{"compound": "AuCu4Al5", "space_group": "#8", "system": "(010) facet, 8.2 Å film", "method": "r2SCAN", "work function [eV]": 4.80}
{"compound": "Nb3Mo4", "space_group": "#12", "system": "(001) facet, 14.2 Å film", "method": "r2SCAN+rVV10", "work function [eV]": 3.70}
{"compound": "inverse Heusler Mn2CoAl", "space_group": "#216", "system": "(110) facet, 4.0 Å film", "method": "PBEsol", "work function [eV]": 4.29}
{"compound": "LiCrSSe", "space_group": "#160", "system": "(11-20) facet, 3.6 Å film", "method": "r2SCAN", "work function [eV]": 5.04}
{"compound": "TiWGe2Si2", "space_group": "#22", "system": "(110) facet, 6.2 Å film", "method": "r2SCAN", "work function [eV]": 4.45}
{"compound": "WSiC2", "space_group": "#156", "system": "(11-20) facet, 4.6 Å film", "method": "LDA", "work function [eV]": 4.63}
{"compound": "PdCrSb2", "system": "(10-10) film, about 7 Å thick", "method": "PBE", "work function [eV]": 4.65}
{"compound": "CoFe", "system": "(010) film, about 12 Å thick ({110} on the underlying cubic axes), with W for the outermost Fe", "method": "PBEsol", "work function [eV]": 4.95}
{"compound": "HfSi2 (hafnium disilicide)", "system": "(110) film, about 11 Å thick", "method": "PBEsol", "work function [eV]": 3.39}
{"compound": "TiHfCN", "space_group": "R3m", "system": "(11-20) surface, 6.3 Å film", "method": "PBE", "work function [eV]": 3.36}
{"compound": "Ti3CrN4", "space_group": "#12", "system": "(010) facet, 5.9 Å film", "method": "PBEsol", "work function [eV]": 3.70}
{"compound": "TiMoGe2Si2", "space_group": "#22", "system": "(110) facet, 6.3 Å film", "method": "LDA", "work function [eV]": 4.51}